We ran r2SCAN+SOC on electrons in Sr2Pb (Pnma) (remark: The undoped crystal's own electrons and holes change the coefficient by 10 μV/K or more up to 10¹⁸ per cm³ at 600 K and up to 10¹⁹ at 900 K, and the second set's often at heavier doping and lower temperature too. Those values hang on the gap, and on giving electrons and holes the same relaxation time. r2SCAN usually makes a gap too narrow. HSE06 gives these bands a gap of 0.12 eV) and found that its thermopower at 600 K for a doping level of 1e+18 cm⁻³ is -267 μV/K, its thermopower at 600 K for a doping level of 1e+19 cm⁻³ is -266 μV/K, its thermopower at 600 K for a doping level of 1e+20 cm⁻³ is -149 μV/K and its thermopower at 600 K for a doping level of 1e+21 cm⁻³ is -72 μV/K.

We ran r2SCAN+SOC on electrons in BaBOF3 (P21/c) and found that its thermopower at 600 K for a doping level of 1e+18 cm⁻³ is -533 μV/K, its thermopower at 600 K for a doping level of 1e+19 cm⁻³ is -339 μV/K, its thermopower at 600 K for a doping level of 1e+20 cm⁻³ is -175 μV/K and its thermopower at 600 K for a doping level of 1e+21 cm⁻³ is -106 μV/K.

We ran r2SCAN+SOC on negative charge carriers (e⁻) in Zr2ThF12 (C2/m) and found that its thermopower at 600 K for a doping level of 1e+18 cm⁻³ is -700 μV/K, its thermopower at 600 K for a doping level of 1e+19 cm⁻³ is -502 μV/K, its thermopower at 600 K for a doping level of 1e+20 cm⁻³ is -304 μV/K and its thermopower at 600 K for a doping level of 1e+21 cm⁻³ is -109 μV/K.

We ran HSE06+SOC on holes in Al4GeS7 (Pmn21) and found that its thermopower at 600 K for a doping level of 1e+18 cm⁻³ is 773 μV/K, its thermopower at 600 K for a doping level of 1e+19 cm⁻³ is 574 μV/K, its thermopower at 600 K for a doping level of 1e+20 cm⁻³ is 376 μV/K and its thermopower at 600 K for a doping level of 1e+21 cm⁻³ is 172 μV/K.

When negative charge carriers (e⁻) in NbBiO4 (C2/c) is calculated with r2SCAN+SOC, the thermopower at 600 K for a doping level of 1e+18 cm⁻³ is -742 μV/K, the thermopower at 600 K for a doping level of 1e+19 cm⁻³ is -544 μV/K, the thermopower at 600 K for a doping level of 1e+20 cm⁻³ is -348 μV/K and the thermopower at 600 K for a doping level of 1e+21 cm⁻³ is -165 μV/K.

When hole carriers in ordered Cd0.5Zn0.5Te0.25Se0.75 (C2) is calculated with r2SCAN+SOC, the thermopower at 600 K for a doping level of 1e+18 cm⁻³ is 588 μV/K, the thermopower at 600 K for a doping level of 1e+19 cm⁻³ is 392 μV/K, the thermopower at 600 K for a doping level of 1e+20 cm⁻³ is 210 μV/K and the thermopower at 600 K for a doping level of 1e+21 cm⁻³ is 82 μV/K.

When electrons in Ag3AsSe4 (I-42m) is calculated with r2SCAN+SOC (remark: The undoped crystal's own electrons and holes change the coefficient by 10 μV/K or more up to 10¹⁸ per cm³ at 300 K, up to 10¹⁹ at 600 K and up to 10²⁰ at 900 K, and the second set's often at heavier doping and lower temperature too. Those values hang on the gap, and on giving electrons and holes the same relaxation time. r2SCAN usually makes a gap too narrow. HSE06 gives these bands a gap of 0.56 eV), the thermopower at 600 K for a doping level of 1e+18 cm⁻³ is -65 μV/K, the thermopower at 600 K for a doping level of 1e+19 cm⁻³ is -107 μV/K and the thermopower at 600 K for a doping level of 1e+20 cm⁻³ is -119 μV/K.

When negative charge carriers (e⁻) in GaAgSeS (Cc) is calculated with r2SCAN+SOC, the thermopower at 600 K for a doping level of 1e+18 cm⁻³ is -339 μV/K, the thermopower at 600 K for a doping level of 1e+19 cm⁻³ is -159 μV/K and the thermopower at 600 K for a doping level of 1e+20 cm⁻³ is -50 μV/K.

When electrons in Ga2SnTe (I-42d) is calculated with r2SCAN+SOC (remark: The undoped crystal's own electrons and holes change the coefficient by 10 μV/K or more up to 10¹⁸ per cm³ at 600 K and up to 10¹⁹ at 900 K, and the second set's often at heavier doping and lower temperature too. Those values hang on the gap, and on giving electrons and holes the same relaxation time. r2SCAN usually makes a gap too narrow. HSE06 gives these bands a gap of 0.56 eV), the thermopower at 600 K for a doping level of 1e+18 cm⁻³ is -200 μV/K, the thermopower at 600 K for a doping level of 1e+19 cm⁻³ is -186 μV/K and the thermopower at 600 K for a doping level of 1e+20 cm⁻³ is -148 μV/K.

We ran HSE06+SOC on hole carriers in CuBaSeF (P4/nmm) and found that its thermopower at 600 K for a doping level of 1e+18 cm⁻³ is 630 μV/K, its thermopower at 600 K for a doping level of 1e+19 cm⁻³ is 432 μV/K, its thermopower at 600 K for a doping level of 1e+20 cm⁻³ is 242 μV/K and its thermopower at 600 K for a doping level of 1e+21 cm⁻³ is 94 μV/K.

When hole carriers in AlScCO (P63mc) is calculated with r2SCAN+SOC, the thermopower at 600 K for a doping level of 1e+18 cm⁻³ is 669 μV/K, the thermopower at 600 K for a doping level of 1e+19 cm⁻³ is 471 μV/K, the thermopower at 600 K for a doping level of 1e+20 cm⁻³ is 277 μV/K and the thermopower at 600 K for a doping level of 1e+21 cm⁻³ is 110 μV/K.

We ran r2SCAN+SOC on electrons in Ge3Te2Se (P-3m1) (remark: The undoped crystal's own electrons and holes change the coefficient by 10 μV/K or more up to 10¹⁸ per cm³ at 300 K, up to 10¹⁹ at 600 K and up to 10²⁰ at 900 K, and the second set's often at heavier doping and lower temperature too. Those values, of which some even have their sign reversed, hang on the gap, and on giving electrons and holes the same relaxation time. r2SCAN usually makes a gap too narrow. HSE06 gives these bands a gap of 0.29 eV) and found that its thermopower at 600 K for a doping level of 1e+18 cm⁻³ is 43 μV/K, its thermopower at 600 K for a doping level of 1e+19 cm⁻³ is -155 μV/K, its thermopower at 600 K for a doping level of 1e+20 cm⁻³ is -245 μV/K and its thermopower at 600 K for a doping level of 1e+21 cm⁻³ is -132 μV/K.

When electrons in SrBeF4 (P21/c) is calculated with r2SCAN+SOC, the thermopower at 600 K for a doping level of 1e+18 cm⁻³ is -506 μV/K, the thermopower at 600 K for a doping level of 1e+19 cm⁻³ is -310 μV/K and the thermopower at 600 K for a doping level of 1e+20 cm⁻³ is -132 μV/K.

We ran r2SCAN+SOC on electrons in WSe2 (P-6m2) (remark: The undoped crystal's own electrons and holes change the coefficient by 10 μV/K or more up to 10¹⁸ per cm³ at 900 K, and the second set's often at heavier doping and lower temperature too. Those values hang on the gap, and on giving electrons and holes the same relaxation time. r2SCAN usually makes a gap too narrow. HSE06 gives these bands a gap of 1.46 eV) and found that its thermopower at 600 K for a doping level of 1e+18 cm⁻³ is -661 μV/K, its thermopower at 600 K for a doping level of 1e+19 cm⁻³ is -463 μV/K, its thermopower at 600 K for a doping level of 1e+20 cm⁻³ is -272 μV/K and its thermopower at 600 K for a doping level of 1e+21 cm⁻³ is -117 μV/K.

When negative charge carriers (e⁻) in BiBa2O4 (P1) is calculated with HSE06+SOC, the thermopower at 600 K for a doping level of 1e+18 cm⁻³ is -517 μV/K, the thermopower at 600 K for a doping level of 1e+19 cm⁻³ is -407 μV/K, the thermopower at 600 K for a doping level of 1e+20 cm⁻³ is -215 μV/K and the thermopower at 600 K for a doping level of 1e+21 cm⁻³ is -50 μV/K.

We ran HSE06+SOC on hole carriers in Al2MgCl8 (C2/c) (remark: The holes are so heavy that they may hop rather than move in bands, which the calculation assumes) and found that its thermopower at 600 K for a doping level of 1e+18 cm⁻³ is 804 μV/K, its thermopower at 600 K for a doping level of 1e+19 cm⁻³ is 606 μV/K, its thermopower at 600 K for a doping level of 1e+20 cm⁻³ is 407 μV/K and its thermopower at 600 K for a doping level of 1e+21 cm⁻³ is 209 μV/K.

We ran HSE06+SOC on holes in ZnPd2PtO6 (Cmmm) and found that its thermopower at 600 K for a doping level of 1e+18 cm⁻³ is 62 μV/K, its thermopower at 600 K for a doping level of 1e+19 cm⁻³ is 125 μV/K, its thermopower at 600 K for a doping level of 1e+20 cm⁻³ is 240 μV/K and its thermopower at 600 K for a doping level of 1e+21 cm⁻³ is 93 μV/K.

When negative charge carriers (e⁻) in witherite (BaCO3) is calculated with HSE06+SOC, the thermopower at 600 K for a doping level of 1e+18 cm⁻³ is -571 μV/K, the thermopower at 600 K for a doping level of 1e+19 cm⁻³ is -374 μV/K, the thermopower at 600 K for a doping level of 1e+20 cm⁻³ is -187 μV/K and the thermopower at 600 K for a doping level of 1e+21 cm⁻³ is -56 μV/K.

We ran HSE06+SOC on negative charge carriers (e⁻) in MgBF5 (C2/c) and found that its thermopower at 600 K for a doping level of 1e+18 cm⁻³ is -520 μV/K, its thermopower at 600 K for a doping level of 1e+19 cm⁻³ is -324 μV/K and its thermopower at 600 K for a doping level of 1e+20 cm⁻³ is -144 μV/K.

When hole carriers in Mg3Cs4H10 (Cmce) is calculated with HSE06+SOC, the thermopower at 600 K for a doping level of 1e+18 cm⁻³ is 733 μV/K, the thermopower at 600 K for a doping level of 1e+19 cm⁻³ is 535 μV/K, the thermopower at 600 K for a doping level of 1e+20 cm⁻³ is 338 μV/K and the thermopower at 600 K for a doping level of 1e+21 cm⁻³ is 145 μV/K.

We ran HSE06+SOC on electrons in Yb4Mg3H14 (P-62m) and found that its thermopower at 600 K for a doping level of 1e+18 cm⁻³ is -681 μV/K, its thermopower at 600 K for a doping level of 1e+19 cm⁻³ is -482 μV/K, its thermopower at 600 K for a doping level of 1e+20 cm⁻³ is -286 μV/K and its thermopower at 600 K for a doping level of 1e+21 cm⁻³ is -106 μV/K.

We ran HSE06+SOC on hole carriers in ordered SnTe0.2S0.8 (C2/m) and found that its thermopower at 600 K for a doping level of 1e+18 cm⁻³ is 17 μV/K, its thermopower at 600 K for a doping level of 1e+19 cm⁻³ is 85 μV/K and its thermopower at 600 K for a doping level of 1e+20 cm⁻³ is 89 μV/K.

We ran r2SCAN+SOC on negative charge carriers (e⁻) in scheelite-type ReNaO4 and found that its thermopower at 600 K for a doping level of 1e+18 cm⁻³ is -727 μV/K, its thermopower at 600 K for a doping level of 1e+19 cm⁻³ is -529 μV/K, its thermopower at 600 K for a doping level of 1e+20 cm⁻³ is -332 μV/K and its thermopower at 600 K for a doping level of 1e+21 cm⁻³ is -144 μV/K.

When hole carriers in Ti2TeSe6 (C2/m) is calculated with r2SCAN+SOC (remark: The undoped crystal's own electrons and holes change the coefficient by 10 μV/K or more up to 10¹⁹ per cm³ at 300 K, up to 10²⁰ at 600 K and up to 10²⁰ at 900 K, and the second set's often at heavier doping and lower temperature too. Those values hang on the gap, and on giving electrons and holes the same relaxation time. r2SCAN usually makes a gap too narrow. HSE06 gives these bands a gap of 0.38 eV), the thermopower at 600 K for a doping level of 1e+18 cm⁻³ is 10 μV/K, the thermopower at 600 K for a doping level of 1e+19 cm⁻³ is 29 μV/K, the thermopower at 600 K for a doping level of 1e+20 cm⁻³ is 112 μV/K and the thermopower at 600 K for a doping level of 1e+21 cm⁻³ is 65 μV/K.

We ran r2SCAN+SOC on electrons in SiP (R-3m) (remark: The undoped crystal's own electrons and holes change the coefficient by 10 μV/K or more up to 10¹⁸ per cm³ at 600 K and up to 10¹⁹ at 900 K, and the second set's often at heavier doping and lower temperature too. Those values hang on the gap, and on giving electrons and holes the same relaxation time. r2SCAN usually makes a gap too narrow. HSE06 gives these bands a gap of 1.09 eV) and found that its thermopower at 600 K for a doping level of 1e+18 cm⁻³ is -657 μV/K, its thermopower at 600 K for a doping level of 1e+19 cm⁻³ is -470 μV/K, its thermopower at 600 K for a doping level of 1e+20 cm⁻³ is -279 μV/K and its thermopower at 600 K for a doping level of 1e+21 cm⁻³ is -119 μV/K.

When negative charge carriers (e⁻) in Ag2Si2O5 (Pbcn) is calculated with r2SCAN+SOC, the thermopower at 600 K for a doping level of 1e+18 cm⁻³ is -524 μV/K, the thermopower at 600 K for a doping level of 1e+19 cm⁻³ is -327 μV/K, the thermopower at 600 K for a doping level of 1e+20 cm⁻³ is -147 μV/K and the thermopower at 600 K for a doping level of 1e+21 cm⁻³ is -42 μV/K.

We ran HSE06+SOC on negative charge carriers (e⁻) in Ba10P6O24S (P-3) and found that its thermopower at 600 K for a doping level of 1e+18 cm⁻³ is -621 μV/K, its thermopower at 600 K for a doping level of 1e+19 cm⁻³ is -423 μV/K, its thermopower at 600 K for a doping level of 1e+20 cm⁻³ is -231 μV/K and its thermopower at 600 K for a doping level of 1e+21 cm⁻³ is -55 μV/K.

When negative charge carriers (e⁻) in Ruddlesden–Popper Ti2Sr3O7 is calculated with HSE06+SOC, the thermopower at 600 K for a doping level of 1e+18 cm⁻³ is -597 μV/K, the thermopower at 600 K for a doping level of 1e+19 cm⁻³ is -400 μV/K, the thermopower at 600 K for a doping level of 1e+20 cm⁻³ is -208 μV/K and the thermopower at 600 K for a doping level of 1e+21 cm⁻³ is -50 μV/K.

When negative charge carriers (e⁻) in smirnite (Bi2O5Te) is calculated with r2SCAN+SOC, the thermopower at 600 K for a doping level of 1e+18 cm⁻³ is -573 μV/K, the thermopower at 600 K for a doping level of 1e+19 cm⁻³ is -375 μV/K, the thermopower at 600 K for a doping level of 1e+20 cm⁻³ is -182 μV/K and the thermopower at 600 K for a doping level of 1e+21 cm⁻³ is -18 μV/K.

When electrons in Cd2ZnS3 (Imm2) is calculated with HSE06+SOC, the thermopower at 600 K for a doping level of 1e+18 cm⁻³ is -366 μV/K, the thermopower at 600 K for a doping level of 1e+19 cm⁻³ is -180 μV/K and the thermopower at 600 K for a doping level of 1e+20 cm⁻³ is -56 μV/K.

When negative charge carriers (e⁻) in PdB2O4 (I-42d) is calculated with HSE06+SOC, the thermopower at 600 K for a doping level of 1e+18 cm⁻³ is -644 μV/K, the thermopower at 600 K for a doping level of 1e+19 cm⁻³ is -446 μV/K, the thermopower at 600 K for a doping level of 1e+20 cm⁻³ is -253 μV/K and the thermopower at 600 K for a doping level of 1e+21 cm⁻³ is -87 μV/K.

We ran r2SCAN+SOC on electrons in Sr6Mg7H26 (C2/m) and found that its thermopower at 600 K for a doping level of 1e+18 cm⁻³ is -633 μV/K, its thermopower at 600 K for a doping level of 1e+19 cm⁻³ is -434 μV/K, its thermopower at 600 K for a doping level of 1e+20 cm⁻³ is -237 μV/K and its thermopower at 600 K for a doping level of 1e+21 cm⁻³ is -55 μV/K.